Simulation summary

compound & case & functional & net Bader charge on Hf in the ground state [e] & defect-induced change in the Bader charge on hafnium [e] \\
\hline
baddeleyite-type hafnium oxide & S–Ti defect pair (S_O–Ti_Hf), charge 0, on the O site with 4 Hf at 2.14 to 2.25 Å, atom: Hf with 6 O at 2.02 to 2.26 Å and 1 S at 2.48 Å, 2.5 Å from the defect & DFT-r2SCAN & 2.58 & -0.07 \\